Calculated properties

trigonal GaAlNAs(11-20) slab (P3m1), film 7.0 angstroms in thickness | LDA | surface energy 0.3 J/m^2
orthorhombic HfVO4 (Cmmm) | LDA | electronic DOS in a window of about ±0.2 eV centered on the Fermi energy 0.615 states/eV per atom | spin polarization near the Fermi level 99.97 % | largest local spin magnetic moment μ_spin 0.978 μB